a-In-Ga-O (cation ratio In:Ga = 1:2), In atom (with a share of the trapped electrons; neighbours O at 2.15, 2.21, 2.22 and 2.33 Å; nearest metal Ga at 2.58 Å; 1.54 Å from the defect) at an O vacancy with one H 3.6 Å away (charge -1; as H on metal; the missing O was bonded to 1 In and 2 Ga; the metals nearest to the vacant site are In at 1.5 Å, Ga at 1.7 Å, In at 2.5 Å, Ga at 3.0 Å and Ga at 3.3 Å) by LAK on r²SCAN geometries (remark: such values missed their lab check, which had only other elements; a learned potential made the glass; metals trap two of the electrons, and in HSE06 such forms are almost never as stable as charge +1; the sign means little, as η is near 1) => quadrupole coupling C_Q of ¹¹⁵In -304 MHz, field-gradient asymmetry η 0.89
amorphous indium gallium zinc oxide with an atomic ratio of In:Ga:Zn = 3:2:1, In atom (bonded to 6 O at 2.10 to 2.36 Å), defect-free, melt-quenched sample 8 by LAK on r²SCAN geometries (remark: such values missed their lab check, which had only other elements; a learned potential made the glass) => quadrupole coupling C_Q of ¹¹⁵In 241 MHz
a-In-Zn-O (cation ratio In:Zn = 5:1), In atom (bonded to 5 O at 2.10 to 2.17 Å), defect-free, melt-quenched sample 6 by LAK on r²SCAN geometries (remark: such values missed their lab check, which had only other elements; a learned potential made the glass) => quadrupole coupling C_Q of ¹¹⁵In 278 MHz
a-In-Zn-O (cation ratio In:Zn = 2:1), In atom (with a share of the trapped electrons; neighbours O at 2.13, 2.27, 2.28, 2.34 and 2.43 Å; nearest metal In at 2.88 Å; 1.66 Å from the defect) at an O vacancy (charge 0; the missing O was bonded to 3 In; nearest metals In at 1.3 Å, In at 1.7 Å, In at 3.4 Å, Zn at 3.5 Å and In at 3.5 Å) by HSE06 on r²SCAN geometries (remark: such values missed their lab check, which had only other elements; a learned potential made the glass; the structure isn't a minimum in HSE06; it may ionize in a larger cell; includes a lasting rearrangement of the glass) => quadrupole coupling C_Q of ¹¹⁵In -110 MHz, field-gradient asymmetry η 0.60
amorphous indium gallium zinc oxide with an atomic ratio of In:Ga:Zn = 10:1:1, In atom (bonded to 6 O at 2.11 to 2.52 Å), defect-free, melt-quenched sample 5 by r²SCAN with semicore states (remark: such values missed their lab check, which had only other elements; a learned potential made the glass) => quadrupole coupling C_Q of ¹¹⁵In 208 MHz
amorphous In-Ga-Zn oxide (In:Ga:Zn = 5:1:3), In atom (bonded to 6 O; 2.52 Å from the defect) at interstitial H (charge -1; as a hydroxyl; nearest metals In at 2.3 Å, Zn at 2.5 Å, In at 2.5 Å, In at 2.7 Å and Zn at 3.0 Å) by LAK on r²SCAN geometries (remark: such values missed their lab check, which had only other elements; a learned potential made the glass; metals trap two of the electrons, and in HSE06 such forms are almost never as stable as charge +1; includes a lasting rearrangement of the glass) => quadrupole coupling C_Q of ¹¹⁵In 191 MHz
amorphous indium gallium zinc oxide with an atomic ratio of In:Ga:Zn = 2:3:1, In atom (bonded to 6 O; 2.86 Å from the defect) at an O vacancy (charge 0; the missing O was bonded to 1 In and 2 Ga; nearest metals In at 1.6 Å, Ga at 1.8 Å, Ga at 2.1 Å, In at 2.9 Å and In at 3.6 Å) by HSE06 on r²SCAN geometries (remark: such values missed their lab check, which had only other elements; a learned potential made the glass; the sign means little, as η is near 1) => quadrupole coupling C_Q of ¹¹⁵In -61 MHz
amorphous indium gallium zinc oxide with an atomic ratio of In:Ga:Zn = 3:1:1, In atom (bonded to 6 O; 3.48 Å from the defect) at an O vacancy holding one H (charge +1; as H on metal; the missing O was bonded to 2 In, 1 Ga and 1 Zn; nearest metals Ga at 1.8 Å, Zn at 2.3 Å, In at 2.6 Å, In at 2.9 Å and In at 3.1 Å) by HSE06 on r²SCAN geometries (remark: such values missed their lab check, which had only other elements; a learned potential made the glass) => quadrupole coupling C_Q of ¹¹⁵In 312 MHz
a-In-Zn-O (cation ratio In:Zn = 1:5), In atom (bonded to 4 O and 1 H; to 5 O without the defect; 1.82 Å from the defect) at an O vacancy holding one H (charge -1; as H on metal; the missing O was bonded to 1 In and 3 Zn; nearest metals Zn at 1.7 Å, Zn at 1.9 Å, In at 2.1 Å, Zn at 2.6 Å and Zn at 2.9 Å) by HSE06 on r²SCAN geometries (remark: such values missed their lab check, which had only other elements; a learned potential made the glass; it may ionize in a larger cell; metals trap two of the electrons, and in HSE06 such forms are almost never as stable as charge +1) => quadrupole coupling C_Q of ¹¹⁵In -335 MHz
a-In-Zn-O (cation ratio In:Zn = 1:2), In atom (bonded to 5 O; to 4 O without the defect; 3.88 Å from the defect) at interstitial H (charge -1; as a hydroxyl; nearest metals Zn at 2.4 Å, Zn at 2.4 Å, In at 2.6 Å, In at 2.7 Å and Zn at 2.7 Å) by DFT-r2SCAN (remark: such values missed their lab check, which had only other elements; a learned potential made the glass; it may ionize in a larger cell; metals trap two of the electrons, and in HSE06 such forms are almost never as stable as charge +1; includes a lasting rearrangement of the glass) => quadrupole coupling C_Q of ¹¹⁵In 235 MHz, field-gradient asymmetry η 0.52
amorphous In-Ga oxide (In:Ga = 1:1), In atom (neighbours O at 2.07, 2.07, 2.10 and 2.19 Å; H at 1.90 Å; nearest metal Ga at 3.29 Å; 1.9 Å from the defect) at an O vacancy holding two H (charge 0; as two H on metals; the missing O was bonded to 3 In and 1 Ga; nearest metals In at 1.9 Å, In at 2.1 Å, Ga at 2.4 Å, In at 2.5 Å and In at 3.9 Å) by LAK on r²SCAN geometries (remark: such values missed their lab check, which had only other elements; a learned potential made the glass; the sign means little, as η is near 1) => quadrupole coupling C_Q of ¹¹⁵In -170 MHz, field-gradient asymmetry η 0.97
a-In-Ga-O (cation ratio In:Ga = 2:1), In atom (bonded to 5 O; 2.72 Å from the defect) at an O vacancy with one H 2.8 Å away (charge -1; as H on metal; the missing O was bonded to 2 In and 2 Ga; the metals nearest to the vacant site are In at 1.8 Å, Ga at 1.9 Å, In at 2.2 Å, Ga at 2.5 Å and Ga at 3.6 Å) by LAK on r²SCAN geometries (remark: such values missed their lab check, which had only other elements; a learned potential made the glass; metals trap two of the electrons, and in HSE06 such forms are almost never as stable as charge +1; includes a lasting rearrangement of the glass) => quadrupole coupling C_Q of ¹¹⁵In 283 MHz
amorphous In-Ga-Zn oxide (In:Ga:Zn = 2:1:1), In atom (bonded to 5 O; 3.51 Å from the defect) at an O vacancy holding one H (charge -1; as H on metal; the missing O was bonded to 1 In, 1 Ga and 1 Zn; nearest metals Ga at 1.5 Å, In at 1.8 Å, Zn at 2.1 Å, In at 3.6 Å and In at 3.6 Å) by DFT-r2SCAN (remark: such values missed their lab check, which had only other elements; a learned potential made the glass; it may ionize in a larger cell; metals trap two of the electrons, and in HSE06 such forms are almost never as stable as charge +1) => quadrupole coupling C_Q of ¹¹⁵In 176 MHz, field-gradient asymmetry η 0.81
amorphous indium gallium zinc oxide with an atomic ratio of In:Ga:Zn = 5:1:6, In atom (bonded to 5 O; 3.47 Å from the defect) at interstitial H (charge -1; as H on metal; nearest metals Zn at 1.6 Å, In at 2.0 Å, In at 3.3 Å, In at 3.3 Å and Zn at 3.4 Å) by HSE06 on r²SCAN geometries (remark: such values missed their lab check, which had only other elements; a learned potential made the glass; usually not the lowest form at this charge) => quadrupole coupling C_Q of ¹¹⁵In 260 MHz